Calculated properties

Task: estimate the hybrid DFT (HSE06) result for α-FeNaO2.
Answer: Heyd–Scuseria–Ernzerhof (HSE06) energy gap E_g 2.89 eV

Task: estimate the hybrid DFT (HSE06) result for Ba2MnTcO6 (space group P-3m1).
Answer: Heyd–Scuseria–Ernzerhof (HSE06) energy gap E_g 2.17 eV

Task: estimate the hybrid DFT (HSE06) result for Li2FeO3 (space group C2/m).
Answer: Heyd–Scuseria–Ernzerhof (HSE06) energy gap E_g 2.26 eV

Task: estimate the hybrid DFT (HSE06) result for Cr3RuO8H2 (space group C2/m, monoclinic).
Answer: Heyd–Scuseria–Ernzerhof (HSE06) energy gap E_g 1.14 eV